Calculated properties

1. gaseous Co(SiH3), name: (silyl)cobalt: B2GP-PLYP-D3(BJ)//ωB97X-D3(BJ) (remark: not checked against measurements) IE_v 8.10 eV, adiabatic ionization energy 7.87 eV
2. the gas-phase reaction GaH2(OtBu) → GaH2(OH) + Me2C=CH2: CCSD(T)//PBE0-D3(BJ) (remark: not checked against measurements) ΔrH(298 K) 57.0 kJ/mol